Calculated properties

Crystal & Space group & Case & Functional & Remark & Result \\
\hline
rhombohedral Sn$_{3}$Te$_{4}$ & R$\bar{3}$m & -0.75% biaxial strain parallel to (0001) & LDA & - & V/N 30.7 Å^3/atom \\
monoclinic In$_{5}$AlSb$_{6}$ & Pm & - & PET-MAD-S 1.6 (machine-learned potential) & without LO-TO splitting & highest optical phonon frequency at Γ 296 1/cm \\